Compound  Space group  Case  Method  Average volume per atom [Å³ per atom]
ordered W0.75Mo0.25O3  Pmm2  -0.5% biaxial strain in the (010) plane  SevenNet-l3i5 (machine-learned potential)  14.4